amorphous gallium zinc oxide with an atomic Ga:Zn ratio of 2:1, O atom (bonded to 2 Ga and 2 Zn; 3.35 Å from the defect) at interstitial H (charge -1; as H on metal; nearest metals Ga at 1.6 Å, Zn at 1.8 Å, Ga at 3.0 Å, Ga at 3.1 Å and Ga at 3.2 Å); HSE06 on r2SCAN geometries (remark: such values missed their lab check; a learned potential made the glass; usually not the lowest form at this charge; includes a lasting rearrangement of the glass); quadrupole coupling C_Q of ¹⁷O -2.95 MHz
polar o-HfO2 co-doped on the cation sublattice with Sc (3.12%) and V (3.12%), stress-free, one quasi-random Hf30ScVO64 cell, single domain, axis 1 the long one and 3 along the polarization as counted from fluorite; HSE06 (remark: not checked against measurements); elastic constant C11 308 GPa; elastic constant C22 401 GPa; elastic constant C33 396 GPa; elastic constant C23 126 GPa; elastic constant C13 84 GPa; elastic constant C12 117 GPa
HfB2 (P6/mmm, No. 191), Fe in solid solution, rich limits set by the pure elements or spontaneous vacancies, ignoring other compounds; PBEsol on r2SCAN geometries (remark: not checked against measurements; may not be converged with the cell's size; a moment differs between the k-meshes; this route is in doubt); equilibrium activation energy of diffusion as an interstitial, from its most stable site (Hf-rich) 6.53 eV; equilibrium activation energy of diffusion as an interstitial, from its most stable site (B-rich) 8.09 eV
Pt diffusion within the Σ5 symmetric tilt grain boundary with (210) boundary plane and [001] tilt axis in fcc Rh; r2SCAN (remark: this method missed its lab check); energy of the substitutional Pt above the most stable state of Pt there 0.00 eV; energy of the pair of substitutional Pt and a vacancy on Rh sites above the most stable state of Pt there 1.14 eV; energy of the Pt interstitial or interstitialcy above the most stable state of Pt there 1.24 eV
Co at the coincidence interface of Cu(111) with Al-terminated wurtzite AlN(0001), one solute atom per 0.72 nm², matched at 13:9 surface cells, rotated by 13.9°, AlN strained by -2.2% and -2.2%; PBEsol (remark: not checked against measurements; an idealized interface, with no sites tried inside the AlN); segregation energy from a substitutional site in bulk Cu (negative if bound) (most stable site) -0.08 eV
CH3CH2I adsorbed on CH2CHCH2-precovered Ru(0001) with 2.9 CH2CHCH2 per nm², 1.02 nm² cell; rev-vdW-DF2; net Bader charge on the adsorbate -0.03 e; work function change on adsorption -0.32 eV; highest harmonic wavenumber of the adsorbate 3068 cm-1
monoclinic HfO2 (P21/c, No. 14), Si–W complex (SiHf–WHf), charge 0, C1 symmetry, local vibrational mode: the highest of 2, mainly a stretch of O-Si; RPBE at r2SCAN's lattice (remark: its lab check passed, but had no case like this); harmonic wavenumber 906 cm-1
δ-Ni2Si(100), Ni termination, with F in a subsurface interstitial site, axes b < a < c, the most weakly bound atom of an adsorbed layer of 9.6 F atoms/nm² (5 per cell), with the others left on the surface, most stable site up to 2.15 Å deep; rev-vdW-DF2 (remark: the layer reconstructs the surface, and other reconstructions may be lower; a whole plane shifted sideways, so it may depend on the slab's size); vibrational frequency of F in the fixed host (lowest of three modes) 136 cm⁻¹; vibrational frequency of F in the fixed host (middle of three modes) 182 cm⁻¹; vibrational frequency of F in the fixed host (highest of three modes) 345 cm⁻¹
fluorinated wurtzite ZnO(10-10) (F coverage 11.9 nm⁻²), surface O atom (bonded to 2 Zn, and to B of the adsorbate; 1.5 Å below the adsorbate-free surface's top heavy atom) beside reacted BCl3 (split into BCl2 (on O) and Cl (on Zn)), coverage 0.75 per nm²; r2SCAN+rVV10 (remark: the surface is metastable, as it has a lower form; other products may be lower); shortest bond length O-Zn 1.94 Å; longest bond length O-Zn 1.98 Å; bond length O-B (to the adsorbate) 1.35 Å
amorphous indium zinc oxide with an atomic In:Zn ratio of 2:1, O atom (bonded to 4 In at 2.19 to 2.27 Å), defect-free, quenched sample 8; r2SCAN with semicore states (remark: such values missed their lab check; a learned potential made the glass); quadrupole coupling C_Q of ¹⁷O 2.70 MHz
HfS2 (P-3m1) with P on 2.08% of the S sites (6.2×10²⁰ cm⁻³), bulk layered crystal, periodic array of neutral dopants, at the undoped r2SCAN+rVV10 lattice, no spin-orbit coupling; r2SCAN on r2SCAN+rVV10 geometries (remark: not checked against measurements); magnetic moment per dopant 1 μB; magnetic moment on P 0.30 μB; magnetic moment on P's neighbors 0.03 μB
the aqueous oxidation of the Ge-Si bond of Ge(OH)-Si at a corner of a ten-atom cage cut from silicon and capped with H, as on a (111) face, with Si elsewhere (a cluster model of SiGe) by H2O2, 3 further explicit waters, etchant at 1 mol/L, multistep oxidation; LC-ωPBE-D3(BJ)/SMD//B3LYP-D4 (remark: this method missed its lab check; ωB97M-V's barriers for Ge and SiGe are far above those from measured etch rates); Gibbs energy barrier at 25 °C (largest rise from the reactants or any minimum reached first) 121.3 kJ/mol; log10 of the Eyring rate per bond in s⁻¹ (25 °C, 1 mol/L of etchant) -8.5